Simulation summary

| Crystal | Space group | Case | Functional | Result |
|---|---|---|---|---|
| monoclinic Cu1 F6 Ga1 Na2 | #12 | in the Ag2CuGaF6 lattice | PBEsol | mean electronic relative permittivity 2.292; long-wavelength refractive index (mean over directions) 1.514 |
| monoclinic ordered Y2Se1.5S0.5Te | #5 | - | PET-MAD-S 1.6 (machine-learned potential) | energy of formation -2.1 eV per atom |
| tetragonal Cs1 K1 Te1 | #131 | - | r2SCAN | hole mass (harmonic mean over directions) 1.908 m_e |
| rhombohedral ordered SnS0.2Se0.6Te0.2 | #160 | [0001] axis strained uniaxially by +1.5% | HISS | volume 29 Å³ per atom |
| triclinic Al2 Ba1 Se6 Si1 | #1 | - | GW (G0W0@HSE06) | computed band gap 4.0 eV |
| rhombohedral Ca1 O6 Sb2 Sn1 | #146 | - | r2SCAN | shear modulus (Hill average) 27.90 GPa; Young's modulus (Hill average) 72.80 GPa; elastic constant C11 136.2 GPa; elastic constant C12 71.50 GPa; elastic constant C13 29.31 GPa |
| trigonal Al2 Ga1 N2 P1 | #156 | - | LDA | energy of formation -0.7 eV per atom |
| triclinic In1 S1 Sb2 | #2 | - | PBEsol | volume 27 Å³ per atom |